Simulation summary

| compound | space group | system | method | ionisation energy [eV] |
|---|---|---|---|---|
| chalcopyrite MgSiP2 | I-42d | (110) surface, 12.2 Å film | DFT-LDA | 5.68 |